Computed values

| crystal | symmetry | case | functional | remark | result |
|---|---|---|---|---|---|
| L10 FePt | P4/mmm | double counting: fixed, kelvin: 600 | PBEsol+DMFT at 600 K with a fixed double counting, paramagnetic | - | paramagnet's gap by DMFT 0.0 eV; paramagnet's largest lasting local moment along one axis by DMFT 2.7 μB; largest instantaneous local moment along one axis by DMFT 2.87 μB |
| NaO₄Re | No. 152 | - | HSE06 | - | theoretical band gap 6.16 eV |
| FeI₄Li₂ | No. 111 | - | r2SCAN | - | net magnetic moment 0.00 μB/atom |
| AsPaTe | No. 129 | - | r²SCAN+rVV10 | - | shear modulus 36 GPa; Young's modulus 93 GPa |
| Ca₄Cd₃Pd₂Pr | No. 123 | - | r2SCAN | 4f moments left out; the magnetic order is undecided | net magnetic moment 0.03 μB/atom |
| AsAu₂Rb | No. 62 | - | r2SCAN | - | net magnetic moment 0.00 μB/atom |
| Y2HgSe4 | Fd-3m | - | r²SCAN+rVV10 | - | formation energy -1.61 eV/atom |
| K2BaTl6 | P63/m | - | r2SCAN | - | net magnetic moment 0.00 μB/atom |